Calculations on cubic BaSrCoVO6 (F-43m) with AM05 yield an atomic volume of 11.2 Å³/atom.

Calculations on tetragonal Sc5Ag4Si (P4/mmm) with r2SCAN+SOC yield an atomic volume of 19.5 Å³/atom.